DFT results

compound & system & method & remark & result \\
\hline
bare monoclinic ZrO2(-111) & reaction GaMe3 → GaMe2* + Me* (dissociative adsorption), 1.33 nm² cell & r2SCAN+rVV10 & the saddle may be that of another motion; so low a frequency is only rough & imaginary wavenumber of the transition state (lower limit) 36 cm-1 \\
Si0.5Ge0.5(100): OH on each dimer Si, H on each dimer Ge, on alternate sides of the row & etch step (*Ge)(*GeH)(*Si)Si(OH) + HF(g) + HF(g) → (*Ge)(*GeH)(*Si)SiF + HF(g) + H2O(g) (HF replacing OH, with a second HF as the proton's relay), initial Si site coordination: 1 O at 1.66 Å + 1 Si at 2.37 Å + 2 Ge at 2.39/2.46 Å, A_cell = 1.22 nm² & r2SCAN+rVV10 & one random arrangement of the alloy & lower bound on the imaginary-mode wavenumber of the transition state 268 cm-1 \\
clean GaP(110) & etch step *GaCl2 + Cl2(g) → *GaCl2-Cl + Cl (on 1 P), where Cl is shared with Ga (Cl2 splitting its Cl-Cl bond; once the site has reacted with 2 Cl2), A_cell = 1.25 nm² & r2SCAN+rVV10 & the molecule first splits at other atoms; the saddle covers only a later part of the step; so low a frequency is only rough & lower bound for the imaginary wavenumber at the transition state 79 cm-1 \\
(110)-oriented germanium in which every top surface atom carries one H atom & etch step (*Ge)(*GeH)2GeF + HF(g) → (*GeH)2GeF2 + *GeH (HF breaking the Ge-Ge back bond), A_cell = 1.36 nm² & r2SCAN+rVV10 & so low a frequency is only rough & lower bound for the imaginary wavenumber at the transition state 148 cm-1 \\
β-Si3N4(0001) surface with 6.0 NH2 groups and 6.0 NH groups per nm² & etch step (*N)2(*NH)Hf(NH2) + HCl(g) → (*N)2(*NH)HfCl + NH3(g) (HCl replacing NH2; Hf in place of the reacting Si atom; the site also has a dative bond to *NH), A_cell = 1.50 nm² & r2SCAN+rVV10 & the saddle covers only a later part of the step; the saddle may be that of another motion; so low a frequency is only rough & lower bound for the imaginary wavenumber at the transition state 142 cm-1 \\
Si(001) 2x1 (rest of the surface covered with Cl) & reaction P(SiH3)3(g) → P(SiH3)2* + SiH3* (dissociative adsorption) at the two atoms of one dimer (bare Si and bare Si), A_cell = 2.36 nm² & r2SCAN+rVV10 & so low a frequency is only rough & imaginary wavenumber of the transition state (lower limit) 173 cm-1 \\
hydroxylated wurtzite ZnO(0001), OH_br density = 5.6 nm⁻² (br = bridging) & reaction O-InEt2* + H2O → O-InEt(OH)* + C2H6 (co-reactant's ligand exchange; following O-H* + InEt3 → O-InEt2* + C2H6; the grafted In is bonded to one O and one OH of the surface), in-plane supercell area 1.08 nm² & r2SCAN+rVV10 & the polar slab has an unscreened field; the saddle covers only a later part of the step & lower bound on ν‡ (imaginary mode, absolute value) 1152 cm-1 \\
amorphous HfO2 surface with 6.7 OH groups per square nanometer & reaction O-H* + Si2Cl6 → O-Si(SiCl3)Cl2* + HCl (first ligand exchange; SiCl3 = trichlorosilyl), A_cell = 1.19 nm² & r2SCAN+rVV10 & one patch of a glass that a learned potential made; other bonds change too; the saddle covers only part of the step; so low a frequency is only rough & imaginary wavenumber of the transition state (lower limit) 71 cm-1 \\
α-cristobalite SiO2(101) surface with 4.9 single silanol groups/nm² & reaction O-H* + SiH3Cl → O-SiH3* + HCl (first ligand exchange), A_cell = 1.63 nm² & r2SCAN+rVV10 & so low a frequency is only rough & imaginary wavenumber of the transition state (lower limit) 193 cm-1 \\
bare anatase TiO2(101) & reaction SiCl4 → SiCl3* + Cl* (dissociative adsorption), 1.16 nm² cell & r2SCAN+rVV10 & so low a frequency is only rough & imaginary wavenumber of the transition state (lower limit) 100 cm-1 \\